Simulation summary

formula & system & theory & remark & E_max(proposed path) − E(separately adsorbed products) [eV] \\
\hline
HCl(ad) → Cl(ad) + H(ad) on the Si-terminated NbSi₂(101̄2) slab pre-dosed with 13.7 O per nm² & periodic surface cell of 1.53 square nanometres & r2SCAN+rVV10//rev-vdW-DF2 & the same calculation in rev-vdW-DF2 missed its lab check on clean surfaces' barriers; the surface itself rearranges; the layer rearranges into a lower form than its reference; the layer has a lower arrangement that the search missed; counts from the reactant's rearranged layer; the top may be too high, as its layer is in a higher form than the reactant's; may include a further rebuilding of the surface; a lower path, on which other bonds change too, may exist; no saddle, as the path falls straight to the products & 2.69 \\